compound  system  method  remark  segregation energy from the same defect in bulk TiSi2 (negative if bound) [eV]
diffusion of the Si self-interstitial along the coincidence interface of C54 TiSi2(001) with Ti-terminated TiN(111)  coincidence cell of 7:19 surface cells, in-plane misorientation 4.2°, TiN slab strained by -3.1% and -3.6%, a axis shortest and c axis longest  PBEsol  the same calculation in r2SCAN missed its lab check; an idealized interface; not relaxed in its magnetic state; the interface was relaxed in a higher electronic state  -2.38